Simulation summary

Formula & Space group & Case & Method & Remark & Result \\
\hline
BaLaFeTiO$_{6}$ & Pma2, orthorhombic & ion: O, by: vacancy, directions: 1 & HSE06 (on a learned potential's structures, which DFT didn't relax again where its forces were small, with any size correction from that potential's own relaxations, and in HSE06's lattice) & here with no correction for the supercell's size & HSE06 hybrid-functional diffusion barrier of oxygen vacancies along the easiest route 0.58 eV \\
RhIr3Si2 & P-4m2 & (103) surface & r²SCAN & - & surface energy γ 2.34 J m-2 \\
C40 TaGe2 & P6422 & - & GGA-PBEsol & - & formation energy from the elements -0.32 eV atom⁻¹ \\
Rb$_{2}$CaZrO$_{4}$ & Pbcm, orthorhombic & - & r2SCAN+rVV10 & - & cell volume per atom 15.9 Å³/atom \\
AgGa$_{5}$Se$_{8}$ & P1, triclinic & - & r2SCAN+rVV10 & - & crystal density 5.29 g/cm^3; energy relative to the most stable decomposition products 9 meV/atom; atomisation energy per atom 3.48 eV atom⁻¹ \\
Ba2LaAg5Se6 & C2/m & - & an optimally tuned hybrid (PBE-based, with a spin-orbit correction) & - & calculated direct–fundamental bandgap difference (optimally tuned hybrid functional) 0.23 eV \\
Li$_{2}$Al$_{3}$AsS$_{4}$ & P1, triclinic & - & r²SCAN & - & magnetization M 0.00 μB per atom \\
TaMn2Co3Sb3 & Imm2 & - & r²SCAN & - & magnetization M 0.78 μB per atom \\